r2SCAN meta-GGA gives amorphous SrTiO3 on monolayer WS2 (remark: a learned potential made the glass; this method failed its lab check) an insulator density of 3.831 g/cm³ and an insulator's optical permittivity of 3.481.